DFT results

When bis(2,4-dimethylpentadienyl)ruthenium adsorbed on a full inhibitor layer of (dimethylamino)trimethylsilane (bound by SiMe3(NMe2) + H* → SiC3H9* + C2H7N; 0.7 per nm²) on methylated amorphous SiO2 (a model of SiOCH), with 2.8 Si-CH3 and 1.4 OH per nm² (1.45 nm² cell) is calculated with ωB97M-V//r²SCAN+rVV10 (remark: not checked against measurements; one patch of a glass that a learned potential made; the slab may have a lower form), the molecular ΔE_ads (negative for binding) is -0.75 eV.